{"compound": "ScCoC", "space_group": "P4₂/mmc", "system": "opposite spins on successive (001) layers", "method": "r²SCAN", "remark": "doubtful", "maximum site-projected spin moment [μ_B]": 0.775}
{"compound": "C₁₄H₁₄NiO₁₆", "space_group": "P1̄", "method": "rVV10", "maximum site-projected spin moment [μ_B]": 1.634}